Simulation summary

| formula | symmetry | case | method | result |
|---|---|---|---|---|
| cubic ZrRh3B(110) surface | Pm-3m | outermost layer 2 Rh, subsurface ZrRhB | r2SCAN meta-GGA | work function Φ 3.97 eV |
| tetragonal Co2RhPt(111) surface | P4/mmm | outermost layer Co2RhPt, subsurface Co2RhPt | r2SCAN meta-GGA | out-of-plane displacement of outer cobalt atoms (positive away from the slab centre) -0.12 Å; out-of-plane displacement of outer rhodium atoms (positive away from the slab centre) -0.05 Å; out-of-plane displacement of outer platinum atoms (positive away from the slab centre) 0.04 Å |
| tetragonal HgBeSe2(101) surface | I-42d | outermost layer half a plane of Se, subsurface Hg, from the bulk band edges | r2SCAN meta-GGA | VBM depth below vacuum 6.22 eV |
| tetragonal BeNH | P4/nmm | - | r2SCAN+rVV10 | distance to the convex hull 0.0 meV atom⁻¹; energy of cohesion 4.58 eV per atom; density 1.88 g/cc |